Calculated properties

Calculations on a complex of indium-site magnesium and indium-site titanium (Mg_In–Ti_In) in bixbyite indium(III) oxide (Ia-3, cubic) (charge +1, spin 1/2, on the In site with 6 O at a mean 2.18 Å and the In site with 6 O at a mean 2.19 Å, about C1 symmetry, nucleus: In with 5 O at 2.10 to 2.20 Å, 2.63 Å from the atom with the most spin) with PBEsol on HSE06 geometries (remark: a lower, rearranged state exists) yield a NQCC of ¹¹⁵In of 159 MHz and a net spin within the atom's Voronoi cell of 0.001 electrons.